PBEsol ΔSCF on r2SCAN+rVV10 geometries gives a surface Ru atom (bonded to 9 Ru, and to F of the adsorbate; 1.2 Å below the adsorbate-free surface's top heavy atom; one of 3 alike) beside reacted ClF3 (split into Cl (on Ru) and 3 × F (on Ru)) on Ru(0001) with one hcp-bound O atom per four top-layer Ru atoms (2×2 periodicity) (coverage 0.99 per nm²) (remark: its lab check passed, but had no case like this; other products may be lower) a Ru 3d5/2 BE (vs. E_F, one-point calibration to experiment) of 280.07 eV and a Ru 3d5/2 chemical shift referenced to the substrate's own Ru 3d5/2 line of 0.07 eV.